First-principles data

## CaMn3Cl8 in No. 166
r2SCAN+U+rVV10 results
rms vibrational amplitude of calcium along a single axis at T = 298 K: 0.153 Å
rms vibrational amplitude of manganese along a single axis at T = 298 K: 0.135 Å
rms vibrational amplitude of chlorine along a single axis at T = 298 K: 0.134 Å

## Ca2PF in No. 59
DFT-r2SCAN results
rms vibrational amplitude of calcium along a single axis at T = 298 K: 0.092 Å
rms vibrational amplitude of phosphorus along a single axis at T = 298 K: 0.090 Å
rms vibrational amplitude of fluorine along a single axis at T = 298 K: 0.105 Å